Simulation summary

- O segregated at the Σ3 (112)[1-10] symmetric tilt grain boundary in fcc Al, 0.78 nm² per solute atom: RPBE (remark: the same calculation in r2SCAN missed its lab check) segregation energy from an interstitial site in bulk Al (negative if bound) (most stable site) -0.14 eV